Calculations on the reaction O-[C4H12NSi]* + Ru(EtCp)(NC4H4) → O-Ru(NC4H4)* + [C4H12NSi]EtCp (Ru(EtCp)(NC4H4) = (ethylcyclopentadienyl)(pyrrolyl)ruthenium) at a full inhibitor layer of bis(dimethylamino)dimethylsilane (bound by SiMe2(NMe2)2 + H* → SiC4H12N* + C2H7N; 2.1 per nm²) on amorphous SiO2 with 4.1 OH per nm² (1.45 nm² cell, gas at 10 Pa) with transition-state theory on optB88-vdW//r2SCAN+rVV10 (remark: not checked against measurements; a higher saddle may lie on the way; from a constrained structure, not a true saddle; one patch of a glass that a learned potential made; the slab has a lower form; with estimated vibrations) yield a lg(k/s⁻¹) for the reaction starting from the adsorbed state, 250 °C of -22.9.